First-principles data

Task: estimate the PET-OMat-S (machine-learned potential) result for TiTlAuAg₂S₄ (P-42m, #111) (remark: doubtful: the cell and its end members may not have kept one structure).
Answer: energy relative to the composition-weighted average of Ag₃TlTiS₄ and Au₃TlTiS₄ in their P-43m forms -1.563 meV per atom